Fe14CoNi (space group I4/mmm) by GGA-PBEsol -> ΔE_mix vs. P4/mmm Fe₇Co and P4/mmm Fe₇Ni -0.069 meV atom⁻¹